First-principles data

With PET-OMAD-S (machine-learned potential), we obtain for TiGeSi (C2/c) a volume of 15 Å³ per atom. With PBE, we obtain for trigonal HfMo2CN2 (P3m1, #156) a volume of 11 Å³ per atom. With PBEsol, we obtain for TaSiC2 (P3m1) a volume of 12 Å³ per atom. Calculations on rhombohedral CSi7 (R3, #146) (-1% uniaxial strain along [11-20]) with GFN1-xTB (tight binding) yield a volume of 17 Å³ per atom. With rev-vdW-DF2, we obtain for hexagonal molybdenum vanadium sulfide (MoVS4) (P-6m2, #187) (+2% uniaxial strain along [1-100]) a volume of 18 Å³ per atom. With PBEsol, we obtain for orthorhombic intermetallic Y3Hf3CoHg2 (Amm2, #38) (-1.6% uniaxial strain along [010]) a volume of 23 Å³ per atom. With SevenNet-0 (machine-learned potential), we obtain for epsilon-FeSi (-3% uniaxial strain along [001]) a volume of 11 Å³ per atom. With r²SCAN, we obtain for trigonal Mo2Ru2CN3 (P3m1, #156) (at 8 GPa) a volume of 10 Å³ per atom.